Calculated properties

We ran DFT-r2SCAN on F12 Pb1 Rb6 in R-3 and found that its N_6s(E$_{F}$) of Pb in states/(eV·Pb atom) is 0.00, its N_6p(E$_{F}$) of Pb in states/(eV·Pb atom) is 0.00 and its N_2p(E$_{F}$) of F in states/(eV·F atom) is 1.18.
We ran DFT-r2SCAN on Co8 Hf1 Zn3 in P3m1 and found that its N_5d(E$_{F}$) of Hf in states/(eV·Hf atom) is 0.54, its N_3d(E$_{F}$) of Co in states/(eV·Co atom) is 0.98 and its N_3d(E$_{F}$) of Zn in states/(eV·Zn atom) is 0.014.
When Ga4 Ge4 Sr3 in C2/m is calculated with DFT-r2SCAN, the N_4d(E$_{F}$) of Sr in states/(eV·Sr atom) is 0.27, the N_4s(E$_{F}$) of Ga in states/(eV·Ga atom) is 0.058, the N_4p(E$_{F}$) of Ga in states/(eV·Ga atom) is 0.19, the N_4s(E$_{F}$) of Ge in states/(eV·Ge atom) is 0.020 and the N_4p(E$_{F}$) of Ge in states/(eV·Ge atom) is 0.16.
We ran DFT-r2SCAN on Ag1 Cs2 F4 in I4/mmm and found that its N_4d(E$_{F}$) of Ag in states/(eV·Ag atom) is 0.46 and its N_2p(E$_{F}$) of F in states/(eV·F atom) is 0.079.
When Pd2PtGe in Fmmm is calculated with DFT-r2SCAN, the N_4d(E$_{F}$) of Pd in states/(eV·Pd atom) is 0.12, the N_5d(E$_{F}$) of Pt in states/(eV·Pt atom) is 0.15, the N_4s(E$_{F}$) of Ge in states/(eV·Ge atom) is 0.037 and the N_4p(E$_{F}$) of Ge in states/(eV·Ge atom) is 0.085.
We ran r2SCAN+rVV10 on Bi5 La3 Mg1 in P6$_{3}$/mcm and found that its N_5d(E$_{F}$) of La in states/(eV·La atom) is 0.35, its N_4f(E$_{F}$) of La in states/(eV·La atom) is 0.13, its N_6s(E$_{F}$) of Bi in states/(eV·Bi atom) is 0.012 and its N_6p(E$_{F}$) of Bi in states/(eV·Bi atom) is 0.69.
We ran DFT-r2SCAN on In1 Ni4 Sb12 in Im-3 and found that its N_3d(E$_{F}$) of Ni in states/(eV·Ni atom) is 0.67, its N_5s(E$_{F}$) of In in states/(eV·In atom) is 0.042, its N_5p(E$_{F}$) of In in states/(eV·In atom) is 0.38, its N_5s(E$_{F}$) of Sb in states/(eV·Sb atom) is 0.096 and its N_5p(E$_{F}$) of Sb in states/(eV·Sb atom) is 0.38.
We ran DFT-r2SCAN on Mg4 Y3 in I4/mmm and found that its N_4d(E$_{F}$) of Y in states/(eV·Y atom) is 1.32.